| Crystal | Space group | System | Functional | Volume per atom [Å^3/atom] |
|---|---|---|---|---|
| W5Ta | P4/mmm | -1% biaxial strain in the (001) plane | SG4 | 15.8 |